First-principles data

Q: What does HSE12 give for a (001)-oriented BaIr4Ge6 surface in I-42m (13.4-Å-thick slab)?
A: The D(E) averaged from about 0.2 eV below to about 0.2 eV above E_F is 0.178 states/eV per atom.

Task: estimate the HSE result for a neutral Si monovacancy (V_Si) in Ti6Ge2Si in P31m (calculated in a cell of 54 atoms).
Answer: D(E) averaged from about 0.4 eV below to about 0.4 eV above E_F 0.462 states/eV per atom

Q: What does LDA give for a (100)-oriented Zn3S2Te surface in Imm2 (9.9-Å-thick slab)?
A: The electron affinity is 4.02 eV.

In experiments on bulk FeNb2O6 (columbite, Pbcn), the optical gap is 2.08 eV (Fe2+ to Nb5+ charge-transfer transition).
Q: What does r²SCAN give for the (010) surface of FeNb2O6 in C2/m (5.6 Å film)?
A: The computed energy band gap is 0.53 eV.

Task: estimate the PET-MAD-S 1.6 (machine-learned potential) result for a neutral Au-on-Ga antisite in Au6Cu2Ga in C2/m (36-atom cell, from the pure elements).
Answer: E_form 0.41 eV

Q: What does LDA give for a (110)-oriented ordered LaSe0.8S0.2 surface in I4/mmm (6.0-Å-thick slab)?
A: The computed energy band gap is 0.00 eV.

Q: What does HSE give for HgGaSbTe in R3m (remark: doubtful: it includes the strain energy of another functional's geometry)?
A: The enthalpy of formation is -0.25 eV/atom.

Q: What does r²SCAN give for a (11-20)-oriented Y2CN2O2 surface in P-3m1 (7.4-Å-thick slab)?
A: The E_surf is 1.09 J m⁻².

Q: What does r²SCAN+rVV10 give for a (101)-oriented Sc2Ge surface in P4/nmm (10.6-Å-thick slab)?
A: The D(E) averaged from about 0.2 eV below to about 0.2 eV above E_F is 1.190 states/eV per atom.

Q: What does PET-OMat-S (machine-learned potential) give for TiFeCuAl in F-43m?
A: The enthalpy of formation is -0.30 eV/atom.

Task: estimate the HSE12s result for a sheet of Hf2SnS6 in P-31m (3 layers).
Answer: computed energy band gap 1.63 eV

Task: estimate the GGA-PBEsol result for a 2D form of TiMo4S8Se2 (remark: doubtful).
Answer: electron affinity 5.63 eV

Task: estimate the SOGGA result for substitutional N on the O site (N_O) in cubic rhenium trioxide in Pm-3m (4.17% N substitution) (remark: doubtful).
Answer: D(E) averaged from about 0.4 eV below to about 0.4 eV above E_F 0.230 states/eV per atom

Q: What does r²SCAN+rVV10 give for substitutional S on the O site (S_O) (site 3 of 4) in Ag2CuAsO4 in P1 (1 out of 16) (remark: doubtful: it includes the strain energy of another functional's geometry)?
A: The substitution energy is 1.51 eV.

Task: estimate the MACE-MPA-0 (machine-learned potential) result for Zn3Al4Ga in R-3m.
Answer: G_H 15.91 GPa, Hill-averaged Young's modulus 44.30 GPa, c11 82.83 GPa, c12 55.52 GPa, c13 63.24 GPa and c33 86.59 GPa

Q: What does r²SCAN give for In5N2As3 in Imm2?
A: The a-axis lattice constant is 3.974 Å, the lattice parameter b is 20.43 Å and the cell length c is 5.517 Å.